Calculated properties

Boltzmann equation in PBEsol run on LaCd2ZnP3 in Cmcm, temperature: 300 finished: isotropic average of κph at T = 300 K from the Peierls-Boltzmann equation at the PBEsol level = 4.66 W/(m K), PBEsol Boltzmann-transport lattice thermal conductivity κl along the lowest-κ direction at 300 K = 1.50 W/(m K), ratio of κph in the most conductive direction to that in the least conductive (300 K, Boltzmann equation, PBEsol) = 4.33, average phonon linewidth-to-frequency ratio at 300 K from the Boltzmann transport equation with PBEsol = 2.42 %, ratio of off-diagonal to total phonon thermal conductivity at 300 K in a PBEsol BTE calculation = 2.77 %
Boltzmann equation in PBEsol run on ReTeS in F-43m, temperature: 300 finished: isotropic average of κph at T = 300 K from the Peierls-Boltzmann equation at the PBEsol level = 11.36 W/(m K), PBEsol Boltzmann-transport lattice thermal conductivity κl along the lowest-κ direction at 300 K = 11.36 W/(m K), ratio of κph in the most conductive direction to that in the least conductive (300 K, Boltzmann equation, PBEsol) = 1.00, average phonon linewidth-to-frequency ratio at 300 K from the Boltzmann transport equation with PBEsol = 0.30 %, ratio of off-diagonal to total phonon thermal conductivity at 300 K in a PBEsol BTE calculation = 1.00 %